Computed values

* Sc3CuO (Pm-3m, cubic): HSE06 lowest optical phonon frequency at Γ (imaginary shown as negative) 116.7 1/cm
* ordered Mg0.2Cd0.8Te (I-4m2, tetragonal): r2SCAN lowest optical phonon frequency at Γ (imaginary shown as negative) 29.91 1/cm
* Hf3InB (Pm-3m, cubic): PET-MAD-S 1.6 (machine-learned potential) lowest optical phonon frequency at Γ (imaginary shown as negative) 108.9 1/cm
* strontium lutetium oxide (Fd-3m, cubic): PBEsol lowest optical phonon frequency at Γ (imaginary shown as negative) 78.20 1/cm, directionally averaged lattice thermal conductivity κ_L at room temperature 11.75 W/m-K, isotopically pure lattice thermal conductivity κ_pure at room temperature, averaged over x, y and z 11.76 W/m-K
* ordered Sn1.5Si1.5Pb (Amm2, orthorhombic), 2 GPa: r2SCAN lowest optical phonon frequency at Γ (imaginary shown as negative) 17.09 1/cm
* indium monochloride (P6_3/mmc, hexagonal): WC lowest optical phonon frequency at Γ (imaginary shown as negative) -60.82 1/cm
* RbLi2F3 (Immm, orthorhombic): PBEsol lowest optical phonon frequency at Γ (imaginary shown as negative) 96.21 1/cm
* Ti2V2N3 (C2/m): MACE-MPA-0 (machine-learned potential) lowest optical phonon frequency at Γ (imaginary shown as negative) 136.0 1/cm
* CsSnSb (R3m, rhombohedral): PET-OMat-S+D3(BJ) (machine-learned potential) lowest optical phonon frequency at Γ (imaginary shown as negative) 50.88 1/cm
* AgCl (P63mc): WC lowest optical phonon frequency at Γ (imaginary shown as negative) 13.48 1/cm
* SrYAgTe3 (Cmcm), on the lattice of BaYAgTe3: PBEsol lowest optical phonon frequency at Γ (imaginary shown as negative) 31.70 1/cm
* BaCaSn2O6 (Imm2): SevenNet-0+D3(BJ) (machine-learned potential) lowest optical phonon frequency at Γ (imaginary shown as negative) -92.16 1/cm